At the r2SCAN meta-GGA level, ω-WB<sub>2</sub> shows a density of states within about 0.4 eV of the Fermi level of 0.259 states/eV per atom.
At the rVV10 level, Ta4Se3S5 [P3m1] shows a density of states within about 0.4 eV of the Fermi level of 0.500 states/eV per atom, a shear modulus (Hill average) of 28.83 GPa, a Young's modulus (Hill average) of 71.32 GPa, an elastic constant C11 of 144.5 GPa, an elastic constant C12 of 29.71 GPa and an elastic constant C13 of 15.23 GPa.